Simulation summary

| Crystal | Symmetry | Method | Lowest optical phonon at the zone centre (negative if imaginary) [cm⁻¹] |
|---|---|---|---|
| BaSrNCl | R3m | PBE | 78.31 |